Calculations on a (11-20)-oriented surface of TaSiC2 (space group R3m) (9.6 Å slab) with PBE yield an average nearest-neighbour interatomic distance of 1.916 Å, a geometric slab thickness excluding atomic radii of 8.212 Å and a minimum nearest-neighbour distance of 1.810 Å.
Calculations on the (110) surface of TiRuNiGa (space group P4mm) (6.5 Å film) with PBEsol yield an average nearest-neighbour interatomic distance of 2.492 Å, a geometric slab thickness excluding atomic radii of 4.715 Å and a minimum nearest-neighbour distance of 2.387 Å.
Calculations on a two-dimensional crystal of WNbSe4 (space group Pmn2_1) (number of layers: 2) with PBE+D3(BJ) yield an average nearest-neighbour interatomic distance of 2.569 Å, a geometric thickness (center to center of the outermost atoms) of 9.938 Å and an avg. interlayer spacing of 6.171 Å.
Calculations on a two-dimensional crystal of W3S4Se2 (space group Cm) (1L) with rev-vdW-DF2 yield an average nearest-neighbour interatomic distance of 2.442 Å, a geometric thickness (center to center of the outermost atoms) of 3.326 Å, a unit-cell edge length a of 3.212 Å and a cell length b of 16.67 Å.
Calculations on a (0001) thin film of indium (~14 Å thick, outermost In replaced by Al) with PBE yield an average nearest-neighbour interatomic distance of 3.149 Å, a geometric thickness (center to center of the outermost atoms) of 10.32 Å and a distance from a substituted site to the nearest host atom in the film of 3.098 Å.
With PBE+D3(BJ), we obtain for a two-dimensional crystal of ZrSeTe (space group P-3m1) (number of layers: 2) an average nearest-neighbour interatomic distance of 2.750 Å, a geometric thickness (center to center of the outermost atoms) of 9.820 Å and an avg. interlayer spacing of 6.537 Å.
Calculations on a (11-20) thin film of PtCo (thickness ≈ 8 Å, indexed as {110} in the underlying cubic cell, Ir substituted for the outermost Co) with LDA yield an average nearest-neighbour interatomic distance of 2.530 Å, a geometric thickness (center to center of the outermost atoms) of 6.740 Å and a distance from a substituted site to the nearest host atom in the film of 2.472 Å.
Calculations on a (11-20)-oriented surface of NiAs-type titanium arsenide (5.4 Å slab) with PBEsol yield an average nearest-neighbour interatomic distance of 2.489 Å, a geometric slab thickness excluding atomic radii of 3.713 Å and a minimum nearest-neighbour distance of 2.463 Å.